Simulation summary

CCSD(T)//ωB97X-D3(BJ) run on gas-phase dissociative ionization e⁻ + PH(NMe2) → PH⁺ + NMe2 + 2 e⁻ (remark: not checked against measurements) finished: thermodynamic energy threshold E_thr at 0 K = 13.03 eV
B2GP-PLYP-D3(BJ)//ωB97X-D3(BJ) run on gas-phase ion-pair formation e⁻ + 4-ClC6H4NH2 → C6H4Cl⁺ (SMILES Clc1cc[c]cc1) + NH2⁻ + e⁻, parent molecule: 4-chloroaniline (remark: not checked against measurements) finished: thermodynamic energy threshold E_thr at 0 K = 12.25 eV
r2SCAN-D4//ωB97X-D3(BJ) run on the gas-phase dissociative ionization e⁻ + MnI(CO)3 → MnI(CO)2⁺ + CO + 2 e⁻ (remark: not checked against measurements; a ground state's spin is unsure) finished: thermodynamic energy threshold E_thr at 0 K = 9.07 eV
PBE0-D3(BJ)//ωB97X-D3(BJ) run on gas-phase dissociative electron attachment e⁻ + GaF3(SMe2) → GaF2(SMe2)⁻ (as loosely held pieces) + F (remark: not checked against measurements) finished: thermodynamic energy threshold E_thr at 0 K = 3.08 eV